Within r2SCAN, Mo3Re2C (space group P4132) is found to have an interband ε2 (0.5 eV) of 101, an interband ε2 (0.75 eV) of 88, an interband ε2 (1 eV) of 76, an interband ε2 (1.25 eV) of 56, an interband ε2 (1.5 eV) of 41 and an interband ε2 (2 eV) of 34. Within r2SCAN, Au₂InSn (space group Pmmn) is found to have an interband ε2 (3 eV) of 7.9 and an interband ε2 (5 eV) of 3.5. Zr₃Mo (space group Imm2) was studied in r2SCAN, where its bulk modulus equals 112 GPa. Sr2PdAgIn4 (space group Amm2) was studied in r2SCAN, where its bulk modulus equals 48 GPa. Ba₃InP (space group C2/m) was studied in r²SCAN+rVV10, where its states at the Fermi level equals 0.42 per eV per atom. Within r2SCAN, Sc₄Mg₃Cu (space group P4/mmm) is found to have a colour CIELAB (L*) of 79, a colour CIELAB (a*) of 1, a colour CIELAB (b*) of 4 and a colour CIELAB (C*) of 4. Within r2SCAN, NbV₈Mo₃ (space group P3m1) is found to have an absorption of a small sphere in water (400 to 700 nm) of 8.9 μm²/μm³ and an absorption of a small sphere in water (700 to 1350 nm) of 2.8 μm²/μm³. Within HSE06, C₂₄H₁₈Cl₄N₂O₈ (space group P-1) is found to have a computed band gap of 1.57 eV. Within r2SCAN, Sc3RhGa5 (space group Amm2) is found to have a mean interband ε2 from 800 to 2500 nm of 29. Ag3VS4 (space group C2/c) was studied in r²SCAN shifted to the HSE06 gap, where its computed onset above band gap equals 0.44 eV, its onset of direct absorption at 10 per μm equals 1.87 eV, its direct absorption at 589 nm equals 19 per μm and its efficiency of an ideal solar cell 0.5 μm thick by direct absorption equals 20.2 %. Within r2SCAN, Nb₂Co₂Au (space group P4/mbm) is found to have an electrons per atom (filled shells, Nb 4d) of 4.4, a band centre from the Fermi level (filled shells, Nb 4d) of -2.72 eV, an electrons per atom (filled shells, Co 3d) of 7.8, a band centre from the Fermi level (filled shells, Co 3d) of -2.35 eV, an electrons per atom (filled shells, Au 5d) of 9.5 and a band centre from the Fermi level (filled shells, Au 5d) of -5.24 eV. Within r²SCAN+rVV10, NaTl₃Pu₂Se₆ (space group C2/m) is found to have a field gradient Vzz (Na) of 0.30 ×10²¹ V/m², a field gradient's asymmetry (Na) of 0.76, a quadrupole coupling size (Na) of 0.765 MHz and a highest NQR line (Na) of 0.418 MHz. CuZnAuF₆ (space group C2/c) was studied in HSE06, where its computed band gap equals 2.91 eV. Cu₆AuGa₂ (space group Immm) was studied in r2SCAN, where its colour CIELAB (L*) equals 87, its colour CIELAB (a*) equals 4, its colour CIELAB (b*) equals 11 and its colour CIELAB (C*) equals 12. Within r2SCAN, Y₂Ga₂GeSi (space group Amm2) is found to have a formation energy of -0.64 eV per atom. NpVI₆ (space group P-31m) was studied in r²SCAN+U+rVV10, where its formation energy equals -0.99 eV per atom.